Calculated properties

* Yb2PdIr3 (R-3m): hybrid DFT (HSE06) (remark: doubtful: it includes the strain energy of another functional's geometry) mixing energy relative to YbIr2 and YbPd2 in the Fd-3m structure 20.34 meV per atom
* MgVRu2 (P4/mmm): hybrid DFT (HSE06) N(E) within ~0.2 eV of E_F 0.454 states/eV per atom, avg. Fermi velocity v_F 5.245 10⁵ m/s